Calculated properties

Within r2SCAN on r2SCAN+rVV10 geometries, a surface Mo atom (bonded to O and 10 Mo, and to F of the adsorbate; 1.1 Å below the adsorbate-free surface's top heavy atom; one of 2 alike) beside intact adsorbed WF6 on Mo(110), with half a layer of O in threefold hollows (2×1) (coverage 0.89 per nm²) is found to have a Bader charge of Mo (ground state) of 0.48 e and a Bader charge of Mo (with the core hole, counting its charge) of 0.06 e.
Within HSE06+D3(BJ)//r2SCAN+rVV10, molybdenum cluster (n = 2) on a bare monoclinic-phase HfO2(-111) substrate (putative global minimum, unreacted with the surface) (remark: the same calculation in r2SCAN+rVV10 missed its lab check) is found to have a binding energy per atom against free atoms (positive if bound) of 2.62 eV.
The reaction Si-H + H2 → Si-H + H2 of one molecule with one Si-H bond in non-crystalline SiC hydrogenated to 42 at.% H (cell formula Si40C44H60) (cleavage of one 1.5 Å bond chosen for a low-lying product, between an attacked Si bonded to 1 H and 3 C and a leaving H bonded to 1 Si) was studied in r2SCAN+rVV10 (remark: the glass is a bond-switching model; an exchange, so it measures only a rearrangement of the glass), where its zero-point correction to the reaction energy (from the free gas and the empty glass, with the by-product removed to the gas) equals 0.00 eV.
The reaction Hf-O + H2O → Hf-OH + H-O of one molecule with one Hf-O bond in amorphous Hf2Si2O5N2 network (cleavage of one typical 2.36 Å bond between the attacked Hf (bonded to 6 O, 1 N) and O (bonded to 3 Hf, at 91° and 124° to the cleaved bond)) was studied in r2SCAN+rVV10 (remark: barely checked against measurements; a learned potential made the glass; other bonds change too; probably about 0.2 eV too low, to judge by coupled cluster on molecules; the search is unsure in glasses with a metal), where its transition-state energy (relative to the free gas and the empty glass) equals 0.90 eV and its activation barrier (from the molecule's lowest state beside the bond) equals 1.25 eV.